[DFT-LDA] monoclinic Zr3MgSr2N6 (space group C2/m) (remark: doubtful: the cell and its end members may not have kept one structure): alloy formation enthalpy from the R-3m parent compounds SrZrN2 and MgZrN2 = 70.34 meV per atom